We ran rev-vdW-DF2 on an adlayer of atomic O on Al-terminated D023-ZrAl$_3$(110) (in-plane cell area 1.47 nm²) (remark: not checked against measurements; the surface itself rearranges; at best metastable in rev-vdW-DF2; lies above a mixture of thinner and denser layers in rev-vdW-DF2) and found that its average formation energy per adsorbate with respect to O$_2$ gas, 10.2 adsorbates/nm² is -4.36 eV and its average formation energy per adsorbate with respect to O$_2$ gas, 14.3 adsorbates/nm² is -4.41 eV. We ran RPBE//rev-vdW-DF2 on Rh(100) with an adlayer of N atoms (in-plane cell area 1.16 nm²) (remark: the surface itself rearranges) and found that its average formation energy per adsorbate with respect to N$_2$ gas, 8.6 adsorbates/nm² is 0.18 eV, its average formation energy per adsorbate with respect to N$_2$ gas, 10.3 adsorbates/nm² is 0.41 eV, its average formation energy per adsorbate with respect to N$_2$ gas, 12.0 adsorbates/nm² is 0.62 eV and its average formation energy per adsorbate with respect to N$_2$ gas, 13.8 adsorbates/nm² is 0.76 eV.